DFT results

Formula, Space group, Method, Shear modulus [GPa], Young's modulus [GPa], Poisson ratio, Density [g/cm³], Hydrostatic bulk modulus [GPa], Universal anisotropy index
V4Mn3Ga intermetallic, "Pmmm, no. 47", r2SCAN, 78.5, 185, 0.18, 6.63, 96.5, 0.30
La2TiRh4Si3, P-4m2, r2SCAN, 53.4, 143, 0.34, 7.62, 146, 0.15
C8H2I3NO4Pb, "P31, no. 144", r²SCAN+rVV10, 11.6, 30.1, 0.30, 4.17, 22.8, 1.7
As4S3Sc8, "C2/m, no. 12", r2SCAN, 58.8, 144, 0.23, 4.15, 88.0, 0.36